| crystal | space group | system | functional | surface energy [J/m^2] |
|---|---|---|---|---|
| Zr2C | P42/mnm | (100) surface | r2SCAN meta-GGA | 1.9 |
| CsGe2Br5 | P1 | (010) surface | r2SCAN+rVV10 | 0.2 |
| MnBe3 | Pm-3m | (110) surface | DFT (PBEsol) | 3.1 |
| Al2 C1 O1(211) surface | I$\bar{4}$2d | - | r2SCAN meta-GGA | 2.2 |